AlCl3 on Al-terminated NiAl(100) was studied in rev-vdW-DF2 (remark: this method missed its lab check on binding energies), where its harmonic free energy of adsorption at 10 Pa (200 °C) equals -1.49 eV, its harmonic free energy of adsorption at 10 Pa (300 °C) equals -1.24 eV and its harmonic free energy of adsorption at 10 Pa (400 °C) equals -1.00 eV.